Simulation summary

With r2SCAN meta-GGA, we obtain for Al$_{2}$GaRu$_{3}$ (Cmmm, no. 65) a λ at the reflectance dip of 560 nm and a R$_{min}$ at the reflectivity dip of 23 %.
With r2SCAN meta-GGA, we obtain for Zn$_{2}$Mg$_{3}$La$_{2}$ (C2/m, no. 12) a λ at the reflectance dip of 740 nm and a R$_{min}$ at the reflectivity dip of 62 %.
With r2SCAN meta-GGA, we obtain for Nb3CrRu2 (Cmmm) a λ at the reflectance dip of 400 nm and a R$_{min}$ at the reflectivity dip of 56 %.
Calculations on GaZnMg$_{2}$ (P4/mmm, no. 123) with r2SCAN meta-GGA yield a λ at the reflectance dip of 520 nm and a R$_{min}$ at the reflectivity dip of 56 %.